Simulation summary

reduced-density amorphous InGaZnO4 (ρ = 4.75 g cm⁻³), In atom (with a share of the trapped electrons; neighbours O at 2.10, 2.26, 2.31, 2.42 and 2.53 Å; nearest metal Zn at 2.70 Å; 2.94 Å from the defect) at interstitial H (charge -1; as a hydroxyl; nearest metals Zn at 2.5 Å, In at 2.9 Å, Ga at 3.3 Å, Ga at 3.4 Å and Zn at 3.6 Å)
functional: r2SCAN ΔSCF
remark: not checked against measurements; a learned potential made the glass; it may ionize in a larger cell; metals trap two of the electrons, and in HSE06 such forms are almost never as stable as charge +1; without the cell's charged background, about 0.2 eV higher per unit of positive charge
In 3d core-level binding energy shift relative to the In average in the defect-free film: -0.66 eV